DFT results

crystal	space group	system	functional	remark	result	measured
orthorhombic Pb3O4	Pbam	-	HSE06	-	calculated largest gap near EF 2.040 eV; calculated gap between the highest occupied and lowest unoccupied levels 2.040 eV	Pb3O4 (red lead, P42/mbc): band gap 2.14 eV
GdTaO4	P2/c	Mo substituting for Ta, 25% Mo	PBEsol	-	calculated largest gap near EF 2.444 eV; calculated gap between the highest occupied and lowest unoccupied levels 0.183 eV	-
orthorhombic NaAlP2S6	Fdd2	neutral Al antisite on the Na site (Al(Na)), 40-atom cell	HSE06	doubtful	calculated largest gap near EF 1.783 eV	-
tetragonal MgAg2SnTe4	I-42m	-	TPSSh	-	calculated largest gap near EF 0.761 eV; calculated gap between the highest occupied and lowest unoccupied levels 0.761 eV	-
monoclinic In5P3S3	Pm	-	vdW-DF2	-	calculated largest gap near EF 0.570 eV; calculated gap between the highest occupied and lowest unoccupied levels 0.570 eV	-
beta-PbO2	P42/mnm	Au substituting for Pb, 1 in 8	HSE06	-	calculated largest gap near EF 0.286 eV; calculated gap between the highest occupied and lowest unoccupied levels 0.000 eV	undoped PbO2 (β, P42/mnm): optical gap 1.7 eV
chalcopyrite ZnSiP2	I-42d	Fe substituting for Si, 1 in 8	HSEsol+SOC	-	calculated largest gap near EF 1.333 eV; calculated gap between the highest occupied and lowest unoccupied levels 1.333 eV	undoped ZnSiP2 (chalcopyrite, I-42d): band gap 2.07 eV (pseudodirect)
monoclinic Cs2MnCl4	C2/m	substitutional Au impurity at the Mn site (Au(Mn)), 1 in 4	r²SCAN	-	calculated largest gap near EF 2.372 eV; calculated gap between the highest occupied and lowest unoccupied levels 0.000 eV	-
monoclinic Ag2SnTe3	Cc	-	HSE06	-	calculated largest gap near EF 0.304 eV; calculated gap between the highest occupied and lowest unoccupied levels 0.304 eV	Ag2SnTe3 (phase not stated): band gap 0.08 eV (electrical)
rhombohedral BiAlO3	R3c	Sb substituting for Al, 1 in 8	HSE06	-	calculated largest gap near EF 2.253 eV; calculated gap between the highest occupied and lowest unoccupied levels 2.253 eV	-
tetragonal ZrGeO4	I41/a	-	AM05+U	-	calculated largest gap near EF 4.008 eV; calculated gap between the highest occupied and lowest unoccupied levels 4.008 eV	-
RaB2PbO6	R-3	neutral F interstitial, 30-atom cell	DD-r2SCANH	doubtful	calculated largest gap near EF 3.146 eV	-